First-principles data

compound  case  theory  remark  result
cubic diamond (carbon)  substitutional hafnium (Hf_C), charge 0, atom: C with 4 C at 1.53 to 1.59 Å and 1 Hf at 2.59 Å, 2.6 Å from the defect  HSE06 ΔSCF on r2SCAN geometries  such values missed their lab check  C 1s XPS chemical shift relative to the defect-free host 0.57 eV
[Cr(H2O)6]³⁺ + NO3⁻ ⇌ [Cr(NO3)(H2O)5]²⁺ + H2O in water  ligand, in any protonation state: nitrate  r2SCAN-D4/SMD//B3LYP-D4 with no outer waters  the same calculation in ωB97M-V/SMD missed its lab check; the method's mean absolute error on like measurements is 8.8 log units  binding constant expressed as log10 K at 25 °C 5.2
one Zn atom on free-standing monolayer h-BN with a four-atom hole (one N and its three neighbours)  -  rev-vdW-DF2 on r2SCAN+rVV10 geometries  the same calculation in r2SCAN+rVV10 missed its lab check  E_sheet + E_free atom − E_sheet+atom at the most stable site 2.63 eV; lowest-energy-site energy with respect to an adatom on the pristine monolayer -2.51 eV
O interstitial in amorphous In-Zn-O (In:Zn = 1:5)  at a site where it rests at charge 0 as a peroxide ion, with O bonded to In at 2.19 Å, Zn at 2.32 Å, and O bonded to Zn at 1.99 Å, Zn at 2.02 Å, In at 2.34 Å  HSE06 (relaxed in HSE06)  a learned potential made the glass; not checked against measurements, and a related check on crystals missed; one site in one model  (-2/-1) charge transition level below the CBM 1.08 eV; (-2/-1) charge transition level above the VBM 0.98 eV
an isolated pair of neutral C and Cd atoms  lowest electronic state found  scalar-relativistic r2SCAN  -  energy of the HOMO with the atoms 1.6 Å apart -5.91 eV; energy of the HOMO with the atoms 1.8 Å apart -5.88 eV; energy of the HOMO with the atoms 2 Å apart -5.70 eV
clean Ge(001)-2×1  reaction Si2H6(g) → Si2H5* + H* (dissociative adsorption; Si2H5 goes to the Ge atom and H to the Si atom) at the two atoms of one dimer (bare Ge and bare Si), 2.56 nm² cell  r2SCAN+rVV10  not checked against measurements  adsorption energy prior to reaction, negative for binding -0.60 eV; ΔE_rxn from the separated reactants to the product -2.13 eV
decomposition of surface-bound SiHCH3 to surface-bound CH3 and SiH on silicon-terminated NbSi2(10-12)  -  harmonic transition-state theory on optB88-vdW//rev-vdW-DF2  the same calculation in rev-vdW-DF2 missed its lab check on barriers  log10 k_fwd (s⁻¹) at 200 °C 0.9; log10 k_fwd (s⁻¹) at 300 °C 2.9; log10 k_fwd (s⁻¹) at 400 °C 4.4; common logarithm of the rate constant of the back reaction in s⁻¹ per site, at 300 °C and unit coverages 2.3
clean Mo(110) surface  surface Mo atom (bonded to H and 10 Mo, and to N of the adsorbate; 0.1 Å above the adsorbate-free surface's top heavy atom) beside the adsorbed product of the step N2H4 → NHNH2* + H* (N2H4 dissociates at a bond to H), coverage 0.89 per nm²  r2SCAN ΔSCF on r2SCAN+rVV10 geometries  the product may have lower forms  Mo 3d5/2 binding energy (referenced to the Fermi level, calibrated to one measured line) 227.87 eV; Mo 3d5/2 CLS relative to the substrate component -0.02 eV; Mo 3d5/2 XPS shift due to initial-state effects, measured from the substrate's own peak 0.07 eV; ΔBE_final(Mo 3d5/2) vs. substrate peak -0.09 eV
bixbyite indium oxide  pair made of the oxygen self-interstitial and the oxygen self-interstitial (O_i–O_i), in its lowest form at each charge  HSEsol  not checked against measurements  relaxation volume of the defect with charge 0 15.8 Å3; (dE_f/dε_∥)_min over orientations, (001) biaxial strain, tension positive, q = 0 -195 meV/%; maximum dE_f/dε over defect orientations for biaxial tensile strain in the (001) plane, charge state 0 -159 meV/%; lowest slope of formation energy vs. tensile strain among defect orientations, uniaxial stress along [110], charge 0 -119 meV/%; strain derivative of the defect formation energy for uniaxial stress along [110] (tensile strain positive), charge state 0, maximum over defect orientations -14 meV/%
SnCl2⁻ + Cl dissociation channel of electron attachment to an isolated SnCl3 molecule  -  B2GP-PLYP-D3(BJ)//ωB97X-D3(BJ)  not checked against measurements  thermodynamic energy threshold E_thr at 0 K 0.18 eV
D022 Al3Hf(112) with one adsorbed C atom per cell  116 Å² surface cell  r2SCAN  not checked against measurements  share of surface-reflected electrons that conserve k∥ 0.44; electron interband reflection coefficient 0.32
AlHCp adsorbed on Al/Co-terminated CoAl(110)  -  RPBE//rev-vdW-DF2  the same calculation in rev-vdW-DF2 missed its lab check  E_f [reference phases: Al(s), CH4(g), H2(g)] 5.48 eV